Q: What does HSE06 ΔSCF on r2SCAN+rVV10 geometries give for a surface Hf atom (bonded to 6 O; 0.8 Å below the adsorbate-free surface's top heavy atom) beside intact adsorbed SiMe2(NMe2)2 on bare monoclinic HfO2(001) (coverage 0.95 per nm²) (remark: its lab check passed, but had no case like this; the surface is metastable, as it has a lower form; a bond of the surface opens; less sure for a transition metal in a compound)?
A: The Hf 4f7/2 binding energy shift relative to the substrate peak is -0.25 eV.